Crystal; Symmetry; Case; Theory; Result
BaAgScS3; P21/m; -; HSE06 with spin–orbit coupling; 900 K conductivity-to-relaxation-time ratio (undoped) 0.00019 ×10¹⁸ per Ω m s
RbNdO2; R-3m; calculated at 300 K; DFT-r2SCAN; "cubic-to-harmonic force ratio in percent at classical thermal displacements 20; percentage contribution of four-phonon processes to the scattering of heat-carrying phonons 14; coherence contribution to lattice thermal conductivity in percent 3"